Crystal  Symmetry  Case  Method  Transverse acoustic velocity vT in polycrystalline form [km/s]  θD^el [K]  expt.
K4H3Br  Pm-3m  -  PET-OMAD-S (machine-learned potential)  2.308  250.9  -
2H-carborundum  -  +3% equibiaxial strain in (0001)  DFT-PBEsol  7.537  1110  unstrained SiC (3C, F-43m): Debye temperature 1200 K; unstrained SiC (phase not stated): transverse speed of sound 7.52 km/s (ceramic, 293 K, sintered)
Li1 Na2 Sb1  No. 186  -  PET-OMAD-S (machine-learned potential)  1.446  164.2  -
Sb4 Sc1 Y3  No. 221  -  DFT-PBEsol  2.510  274.5  -
disilicon dinitride oxide  No. 36  pressure: 12 GPa  DFT-PBEsol  5.309  789.4  -
gallium(III) antimonide  -  +2.25% axial strain in the [111] direction  DFT-PBEsol  2.339  251.8  unstrained GaSb (F-43m): transverse speed of sound 2.52 km/s, Debye temperature 265 K
Mg2SeS  P4/mmm  -  DFT-PBEsol  3.733  462.4  -
Cd4Se3S  P-43m  -  DFT-PBEsol  1.691  188.4  -